DFT results

| compound | symmetry | theory | remark | magnetic moment [μ_B/atom] |
|---|---|---|---|---|
| LaTbAl4 | F-43m, no. 216 | r2SCAN | 4f moments left out | 0.00 |